DFT-r2SCAN predicts that NbRb3O4 [Pnma] has an elastic shear modulus of 8 GPa and an elastic modulus (E) of 23 GPa.